{"compound": "c-[C(C(CH2)(CH3))CHCHC(CH3)(O)CHCH]* → c-[C(C(CH)(CH3))CHCHC(CH3)(O)CHCH]* + H* on Ru(10-11)", "method": "optB88-vdW//rev-vdW-DF2", "remark": "the same calculation in rev-vdW-DF2 missed its lab check", "activation barrier from the adsorbed reactant [eV]": 0.72}